LiTiNO in P-6m2 / PET-MAD-S 1.6 (machine-learned potential) / lowest zone-center optical phonon frequency (negative if imaginary): -103.5 cm⁻¹
Mo4GeSn3 in P-43m / PET-OMat-S (machine-learned potential) / lowest zone-center optical phonon frequency (negative if imaginary): -52.31 cm⁻¹